amorphous HfO2 with 6.7 OH per nm², reaction C6H6O3P* + H* → PhPO3H2 at a full inhibitor layer of phenylphosphonic acid (bound by PhPO3H2 + OH* → PC6H5O3* + H* + H2O; 3.3 per nm²), 1.19 nm² cell / optB88-vdW//r2SCAN+rVV10 (remark: r2SCAN+rVV10 missed its lab check on layers' densities and losses; one patch of a glass that a learned potential made) / reaction energy including product desorption 4.19 eV